DFT results

Within PBEsol, at 300 K with vibrations, SrLi₄P₂ [R3̄m] is found to have a PBEsol volume at room temperature including vibrational effects of 17.73 A^3/atom.